Simulation summary

formula; space group; theory; width of hyperbolic range [eV]; mean interband ε2 from 800 to 2500 nm
AuIn4; Ccce; r2SCAN meta-GGA; 0.00; 68
Mg2PtAg; Pmmm; r2SCAN meta-GGA; 0.00; 29
BaZn11Al; C2/m; r2SCAN meta-GGA; 0.00; 67
In2Hf3Se6; C2/m; r2SCAN+rVV10; 0.45; 3.4
LaAlBi2; P6/mmm; r2SCAN+rVV10; 0.00; 37
LaCo4Cu; P-6m2; r2SCAN meta-GGA; 0.00; 44
Sr2Au4Ga3Si; P-4m2; r2SCAN meta-GGA; 0.00; 40
ZrNbSn; I4/mmm; r2SCAN meta-GGA; 0.00; 34
ZnInGa; C2/m; r2SCAN meta-GGA; 0.00; 89
BaCuSn4; Cmcm; r2SCAN meta-GGA; 0.00; 62
La2Rh3PdSn4; P-4m2; r2SCAN meta-GGA; 0.00; 34
Ba3Ag4Ga4; Immm; r2SCAN meta-GGA; 0.00; 41
Ca6AuIn2; P4_2/mnm; r2SCAN meta-GGA; 0.00; 45
ScMg14Ag; P4/mmm; r2SCAN meta-GGA; 0.00; 80
SrLa2MgRh; P4/mmm; r2SCAN meta-GGA; 0.00; 31
Sc2CoNiGa4; Amm2; r2SCAN meta-GGA; 0.00; 26